{"compound": "CuGaSe2", "space_group": "P3m1", "method": "MS2", "D(E) averaged from about 0.2 eV below to about 0.2 eV above EF [states/eV per atom]": 0.143}
{"compound": "monoclinic LiSe2", "space_group": "P21/c, no. 14", "method": "WC", "volume per atom [Å^3/atom]": 23}
{"compound": "orthorhombic Fr2S3", "space_group": "Cmc21, no. 36", "method": "PET-MAD-S 1.6+D3(BJ) (machine-learned potential)", "volume per atom [Å^3/atom]": 36}
{"compound": "orthorhombic SrCa2Ga4", "space_group": "Immm, no. 71", "system": "+3.6% biaxial strain in the (001) plane", "method": "PET-OMAD-S (machine-learned potential)", "remark": "without LO-TO splitting", "highest phonon wavenumber at q = 0 (without LO–TO splitting) [cm-1]": 195}
{"compound": "NbTiSi", "space_group": "Fmmm", "method": "HSE06", "volume per atom [Å^3/atom]": 16}
{"compound": "rhombohedral ordered GaP0.25Sb0.75", "space_group": "R3m, no. 160", "method": "PBEsol", "D(E) averaged from about 0.2 eV below to about 0.2 eV above EF [states/eV per atom]": 0.047}
{"compound": "orthorhombic Zn6SeSTe4", "space_group": "I222, no. 23", "system": "-1.6% biaxial strain in the (010) plane", "method": "Stillinger-Weber (force field)", "remark": "doubtful: it relaxed to a cell whose proportions differ from the given one's by over 8%", "strain-induced change in total energy [meV atom⁻¹]": 3.844, "average in-plane stress (tensile positive) [GPa]": -1.636}
{"compound": "Ge5Si3", "space_group": "R3m", "system": "+1.2% uniaxial strain along [11-20]", "method": "PET-OMAD-S (machine-learned potential)", "remark": "without LO-TO splitting", "highest phonon wavenumber at q = 0 (without LO–TO splitting) [cm-1]": 394}
{"compound": "monoclinic SnGeSeTe", "space_group": "P21/m, no. 11", "method": "r2SCAN+rVV10", "volume per atom [Å^3/atom]": 28}
{"compound": "tetragonal KSbTe2", "space_group": "P4mm, no. 99", "method": "HSE06", "calculated minimum direct energy gap [eV]": 0.537}
{"compound": "rhombohedral InSnTe", "space_group": "R-3m, no. 166", "method": "r2SCAN+rVV10", "formation energy from the elements [eV per atom]": -0.3}
{"compound": "trigonal Ag2SnSTe2", "space_group": "P3m1, no. 156", "method": "PET-OMAD-S (machine-learned potential)", "remark": "without LO-TO splitting", "highest phonon wavenumber at q = 0 (without LO–TO splitting) [cm-1]": 205}
{"compound": "rhombohedral Pb2ZnSnSe4", "space_group": "R-3m, no. 166", "method": "HSE06", "mass density [g/cc]": 7.290, "average nearest-neighbor distance ⟨dNN⟩ [Å]": 2.921, "cell parameter a [Å]": 4.178, "c-axis lattice parameter [Å]": 41.34, "mean Zn-site bond distance (CN = 6) [Å]": 2.773}
{"compound": "VRh7", "space_group": "Fm-3m", "method": "r2SCAN", "dimensionless electron–phonon coupling λel-ph": 0.485, "electronic MFP λe (T = 300 K) [nm]": 5.822}
{"compound": "CdAlSbSe", "space_group": "R3m", "system": "-2% biaxial strain in the (0001) plane", "method": "r2SCAN", "remark": "without LO-TO splitting", "highest phonon wavenumber at q = 0 (without LO–TO splitting) [cm-1]": 348}
{"compound": "anatase-type ZrO2", "space_group": "I41/amd", "lab value": "ZrO2 (monoclinic, P21/c): highest zone-centre phonon = 757 cm⁻¹ (highest Raman-active mode, Raman spectroscopy)", "method": "PBEsol", "remark": "without LO-TO splitting", "highest phonon wavenumber at q = 0 (without LO–TO splitting) [cm-1]": 612}
{"compound": "rhombohedral Fr4ZnSb2", "space_group": "R-3m, no. 166", "method": "PBEsol", "remark": "without LO-TO splitting", "highest phonon wavenumber at q = 0 (without LO–TO splitting) [cm-1]": 274}
{"compound": "δ-AuSn", "space_group": "P63/mmc", "method": "PBEsol", "remark": "without LO-TO splitting", "highest phonon wavenumber at q = 0 (without LO–TO splitting) [cm-1]": 162}
{"compound": "tetragonal Sc2AuIn", "space_group": "P4/mmm, no. 123", "method": "PET-OMat-S (machine-learned potential)", "formation energy from the elements [eV per atom]": -0.6}
{"compound": "trigonal Zn2Hg2SeTe3", "space_group": "P3m1, no. 156", "system": "-2.4% biaxial strain in the (10-10) plane", "method": "PBEsol", "strain-induced change in total energy [meV atom⁻¹]": 8.112, "average in-plane stress (tensile positive) [GPa]": -1.859}
{"compound": "rhombohedral Ga2Al3P3As2", "space_group": "R3m, no. 160", "system": "+0.5% biaxial strain in the (0001) plane", "method": "r2SCAN+rVV10", "volume per atom [Å^3/atom]": 21}
{"compound": "CdHgZn2Te4", "space_group": "R3m", "method": "SOGGA", "volume per atom [Å^3/atom]": 31}
{"compound": "CaNi2As2", "space_group": "I4/mmm", "method": "RPA@r2SCAN", "formation energy from the elements [eV per atom]": -0.6}
{"compound": "tetragonal Sr2Se3", "space_group": "I41md, no. 109", "method": "HSE06", "calculated minimum direct energy gap [eV]": 1.291, "harmonic mean of the directional hole effective masses [m0]": 0.827}